PBEsol run on InGa2AlSb4 [P3m1] finished: Hill shear modulus = 24.95 GPa, Young's modulus (Voigt–Reuss–Hill average) = 63.78 GPa, single-crystal elastic constant C11 = 83.55 GPa, single-crystal elastic constant C12 = 33.75 GPa, single-crystal elastic constant C13 = 24.76 GPa, single-crystal elastic constant C33 = 98.29 GPa
MACE-MPA-0 (machine-learned potential) run on Fe₆BSiGe [No. 174] finished: Hill shear modulus = 80.62 GPa, Young's modulus (Voigt–Reuss–Hill average) = 210.9 GPa, ω_max(Γ) of the simulation cell = 490.8 cm⁻¹, energy relative to the composition-weighted average of Fe₆BGe₂ and Fe₆BSi₂ in their P6̄2m forms = -4.572 meV per atom, Poisson's ratio (Hill) = 0.308, aggregate compressional wave velocity VP = 6.176 km/s
PET-OMat-S (machine-learned potential) run on SnInPd [No. 46] finished: Hill shear modulus = 29.08 GPa, Young's modulus (Voigt–Reuss–Hill average) = 77.05 GPa, Poisson's ratio (Hill) = 0.325, aggregate compressional wave velocity VP = 3.573 km/s, polycrystalline transverse sound velocity = 1.820 km/s, Debye temperature ΘD from the average sound velocity = 218.6 K
PET-OMAD-S (machine-learned potential) run on Sn₂CuIrMg₄ [No. 187] finished: Hill shear modulus = 29.09 GPa, Young's modulus (Voigt–Reuss–Hill average) = 77.45 GPa, single-crystal elastic constant C11 = 137.7 GPa, single-crystal elastic constant C12 = 100.2 GPa, single-crystal elastic constant C13 = 26.67 GPa, single-crystal elastic constant C33 = 124.7 GPa
PBEsol run on SnSrF₆ [No. 225] finished: Hill shear modulus = 19.08 GPa, Young's modulus (Voigt–Reuss–Hill average) = 50.87 GPa, single-crystal elastic constant C11 = 133.7 GPa, single-crystal elastic constant C12 = 9.32 GPa, single-crystal elastic constant C44 = 6.14 GPa
PET-OMat-S (machine-learned potential) run on PtTa₄ [No. 166] finished: Hill shear modulus = 58.09 GPa, Young's modulus (Voigt–Reuss–Hill average) = 159.5 GPa, single-crystal elastic constant C11 = 286.4 GPa, single-crystal elastic constant C12 = 183.4 GPa, single-crystal elastic constant C13 = 156.3 GPa, single-crystal elastic constant C33 = 324.8 GPa
PET-MAD-S 1.6 (machine-learned potential) run on Bi₂MgBa₂ [No. 36] finished: Hill shear modulus = 14.21 GPa, Young's modulus (Voigt–Reuss–Hill average) = 35.55 GPa, Poisson's ratio (Hill) = 0.251, aggregate compressional wave velocity VP = 2.703 km/s, polycrystalline transverse sound velocity = 1.559 km/s, Debye temperature ΘD from the average sound velocity = 149.8 K
PET-MAD-S 1.6 (machine-learned potential) run on RuMgTe [No. 216] finished: Hill shear modulus = 31.85 GPa, Young's modulus (Voigt–Reuss–Hill average) = 85.90 GPa, single-crystal elastic constant C11 = 134.9 GPa, single-crystal elastic constant C12 = 74.47 GPa, single-crystal elastic constant C44 = 32.99 GPa, Poisson's ratio (Hill) = 0.349
PBEsol run on Rb2Li2TeSe [Imma] finished: Hill shear modulus = 12.30 GPa, Young's modulus (Voigt–Reuss–Hill average) = 30.71 GPa, ω_max(Γ) of the simulation cell = 340.3 cm⁻¹, energy relative to the composition-weighted average of RbLiTe and RbLiSe in their P4/nmm forms = 10.81 meV per atom, Poisson's ratio (Hill) = 0.248, aggregate compressional wave velocity VP = 3.118 km/s
PBEsol run on HgCdC₄N₄SeS₃ [No. 1] finished: Hill shear modulus = 2.63 GPa, Young's modulus (Voigt–Reuss–Hill average) = 6.59 GPa, ω_max(Γ) of the simulation cell = 2162 cm⁻¹, energy relative to the composition-weighted average of CdHgC₄N₄Se₄ and CdHgC₄N₄S₄ in their I4̄ forms = -0.083 meV per atom, Poisson's ratio (Hill) = 0.252, aggregate compressional wave velocity VP = 1.580 km/s
PET-OMAD-S (machine-learned potential) run on CaGa2As2 [R-3m] finished: Hill shear modulus = 37.60 GPa, Young's modulus (Voigt–Reuss–Hill average) = 92.66 GPa, single-crystal elastic constant C11 = 119.0 GPa, single-crystal elastic constant C12 = 28.24 GPa, single-crystal elastic constant C13 = 31.81 GPa, single-crystal elastic constant C33 = 98.61 GPa
PET-OMAD-S (machine-learned potential) run on GaAg₃Ba [No. 107] finished: Hill shear modulus = 14.55 GPa, Young's modulus (Voigt–Reuss–Hill average) = 40.17 GPa, single-crystal elastic constant C11 = 85.73 GPa, single-crystal elastic constant C12 = 27.87 GPa, single-crystal elastic constant C13 = 51.55 GPa, single-crystal elastic constant C33 = 74.30 GPa